| Crystal | Case | Functional | Remark | Distance from Zn to its nearest bonded O neighbour [Å] | Zn-O bond length (max) [Å] | d(Zn–Cl_ads) [Å] |
|---|---|---|---|---|---|---|
| bare wurtzite ZnO(10-10) | surface Zn atom (bonded to 3 O, and to Cl of the adsorbate; level with the adsorbate-free surface's top heavy atom; one of 3 alike) beside the adsorbed product of the step SiCl3* → SiCl2* + Cl* (earlier: Si2Cl6 dissociates at its bond to SiCl3; SiCl3 = trichlorosilyl), coverage 0.75 per nm² | r2SCAN+rVV10 | the product may have lower forms | 1.87 | 2.06 | 2.36 |